Simulation summary

## the gas-phase dissociation GaCl2I → GaClI + Cl
PBE0-D3(BJ)//ωB97X-D3(BJ) results
remark: not checked against measurements
bond dissociation energy at 0 K: 3.97 eV

## the gas-phase dissociation BiI3 → BiI2 + I
CCSD(T)//ωB97X-D3(BJ) results
remark: not checked against measurements
bond dissociation energy at 0 K: 1.82 eV

## gas-phase dissociation Ru(CO)4(PMe3) → Ru(CO)4 + PMe3
B2GP-PLYP-D3(BJ)//ωB97X-D3(BJ) results
remark: not checked against measurements
bond dissociation energy at 0 K: 2.20 eV

## the gas-phase dissociation CoCl2(tmeda) → CoCl(tmeda) + Cl, tmeda: tetramethylethylenediamine
PBE0-D3(BJ)//ωB97X-D3(BJ) results
remark: not checked against measurements
bond dissociation energy at 0 K: 4.35 eV